crystal, space group, system, theory, result
tetragonal Ca4Zr3O10, I4/mmm, -, DFT (PBEsol), harmonic mean of the directional hole effective masses 1.382 m₀
tetragonal Al3Sc2In2N7, I4/mmm, "biaxial ε∥ = -1.5%, (001) plane", r2SCAN meta-GGA, a 3.088 angstrom; c lattice constant 30.69 angstrom; ρ 5.658 g/cc; average nearest-neighbor distance ⟨dNN⟩ 2.070 angstrom; shortest N–neighbor distance in the first coordination shell 1.921 angstrom; d_max from N to its first coordination shell 2.458 angstrom